Simulation summary

crystal & space group & functional & n(Dy 5d) per atom summed over filled states & mean energy of the filled dysprosium 5d states measured from the valence band edge [eV] & n(Bi 6s) per atom summed over filled states & mean energy of the filled bismuth 6s states measured from the valence band edge [eV] & n(Bi 6p) per atom summed over filled states & mean energy of the filled bismuth 6p states measured from the valence band edge [eV] \\
\hline
DyBi2O4Cl & P4/mmm & DFT (r2SCAN) & 1.1 & -2.91 & 1.7 & -8.14 & 1.4 & -3.37 \\